We ran DD-PBE0 on HSE06 geometries on Mg on C's site next to O on C's site in C [Fd-3m] (charge +1, spin 3/2, about Cs symmetry) (remark: such values missed their lab check; the ground state is unsure; not corrected for spin contamination; D's sign means little) and found that its axial ZFS DSS from the spin-spin interaction alone is -708 MHz and its magnitude of the zero-field splitting parameter E (spin-spin contribution only) is 211 MHz.
When the reaction CHC(O)O* + O* → CC(O)O* + OH* on Ir(100) is calculated with rev-vdW-DF2, the r(C···H) of the scissile bond in the transition structure is 1.38 Å, the hydrogen-oxygen distance in the activated complex (bond being formed) is 1.26 Å, the imaginary frequency of the transition state (magnitude, rigid slab) is 1514 cm-1, the q_ads(TS), net Bader charge is -1.37 e and the ZPVE correction to the forward barrier height is -0.15 eV.